Calculated properties

[TM] Fe3 Hf2 Ru3 Si3 Zr1 (Imm2): enthalpy of mixing ΔH_mix from the F-43m end members ZrRuFeSi and HfRuFeSi = 0.015 meV per atom